DFT results

N(i) in monoclinic Al8Mo3 (space group C2/m) (cell_angle_beta 101) was studied in GGA-PBEsol (remark: not checked against measurements), where its relative formation energy of N (most stable site = 0) under extreme Al-rich conditions, at which a native defect forms at no energy cost equals 0.04 eV.